Computed values

Compound & Space group & Method & B$_0$ [GPa] \\
\hline
NbV$_2$As & Cmcm & PET-MAD-S 1.6 (machine-learned potential) & 182 \\
Ti$_2$VMo$_2$ & R$\bar{3}$m & PET-OMAD-S (machine-learned potential) & 166 \\